Compound, Case, Theory, Result
SiH2I2 on α-quartz SiO2(0001) with 9.7 geminal silanols per nm², 0.70 intact molecules per nm², r2SCAN+rVV10, slab deformation energy 0.01 eV; energy cost of distorting the adsorbate from its free geometry to its adsorbed geometry 0.00 eV; interaction energy of the deformed adsorbate and surface -0.47 eV; E_c^nl contribution to E_ads -0.30 eV; ZPE change on adsorption 0.01 eV; highest harmonic ν̃ of the adsorbate 2265 cm-1
"SiH3(NiPr2) on a clean germanium (100) surface, p(2×2) reconstruction with asymmetric (buckled) dimers", 0.78 intact molecules per nm², r2SCAN+rVV10, slab deformation energy 0.05 eV; energy cost of distorting the adsorbate from its free geometry to its adsorbed geometry 0.17 eV; interaction energy of the deformed adsorbate and surface -1.20 eV; E_c^nl contribution to E_ads -0.43 eV
HfCl4(ads) on surface-fluorinated α-phase Al2O3(0001) with 15.3 bridging F per 100 Å², 0.73 intact molecules per nm², r2SCAN+rVV10, slab deformation energy 0.00 eV; energy cost of distorting the adsorbate from its free geometry to its adsorbed geometry 0.00 eV; interaction energy of the deformed adsorbate and surface -0.36 eV; E_c^nl contribution to E_ads -0.29 eV; ZPE change on adsorption 0.01 eV; highest harmonic ν̃ of the adsorbate 398 cm-1
"SiMe4 adsorbed on Si(100)-(2×1), with one Cl on each dimer atom", "coverage 0.85 per nm², intact", r2SCAN+rVV10, slab deformation energy 0.00 eV; energy cost of distorting the adsorbate from its free geometry to its adsorbed geometry 0.00 eV; interaction energy of the deformed adsorbate and surface -0.29 eV; E_c^nl contribution to E_ads -0.21 eV